First-principles data

- rock-salt magnesium oxide, substitutional Fe on the Mg site, lowest-energy structure taken separately for each charge: HSE06 hybrid DFT (remark: the supercell may bias an open shell's anisotropy; not checked against measurements) ΔE_f (q = 0) at a hydrostatic volume change ΔV/V_0 = -1.5% 31 meV, ΔE_f (q = 0) at a hydrostatic volume change ΔV/V_0 = +1.5% -29 meV, formation energy shift for q = 0 under -2% in-plane biaxial strain on (001), energetically preferred orientation 39 meV, formation energy shift for q = 0 under +2% in-plane biaxial strain on (001), energetically preferred orientation -96 meV, ΔE_form (-1% strain, uniaxial stress ∥ [110], q = 0, most stable orientation) 7 meV, ΔE_form (+1% strain, uniaxial stress ∥ [110], q = 0, most stable orientation) -25 meV
- orthorhombic hafnium oxide in Pca21, no. 29, complex of the O self-interstitial and substitutional Si on the Hf site, lowest-energy structure taken separately for each charge: HSE06 hybrid DFT (remark: the supercell may bias an open shell's anisotropy; not checked against measurements) formation energy relative to the unstrained crystal at -1.5% hydrostatic volume strain, charge +1, Fermi energy at the valence band edge 101 meV, formation energy relative to the unstrained crystal at +1.5% hydrostatic volume strain, charge +1, Fermi energy at the valence band edge -122 meV, formation energy at -2% (001) biaxial strain relative to the unstrained crystal, charge state +1, Fermi level at the valence band maximum 374 meV, formation energy at +2% (001) biaxial strain relative to the unstrained crystal, charge state +1, Fermi level at the valence band maximum -504 meV, change in defect formation energy at -1% strain under uniaxial stress along [100], charge state +1, Fermi level at the VBM 107 meV, change in defect formation energy at +1% strain under uniaxial stress along [100], charge state +1, Fermi level at the VBM -129 meV